Computed values

ordered Mg₀.₅Zn₀.₅Al₂ in Pmmm, #47 by DFT (r2SCAN) -> D(E_F) 0.37 per eV per atom
UB₂C in R3̄m, #166 by DFT (r2SCAN) -> D(E_F) 0.27 per eV per atom
ScCoP in P2₁/m, #11 by DFT (r2SCAN) -> D(E_F) 0.38 per eV per atom
CaMg₂Pd₂ in I4/mmm, #139 by DFT (r2SCAN) -> D(E_F) 0.34 per eV per atom
Ba₃LaAl₈ in R3m, #160 by DFT (r2SCAN) -> D(E_F) 0.39 per eV per atom
MgCu₄Sb in F4̄3m, #216 by DFT (r2SCAN) -> D(E_F) 0.33 per eV per atom
La2Ni4IrSn3 in P-4m2 by DFT (r2SCAN) -> D(E_F) 0.82 per eV per atom
Ca4AlSn3 in I4/mcm by DFT (r2SCAN) -> D(E_F) 0.12 per eV per atom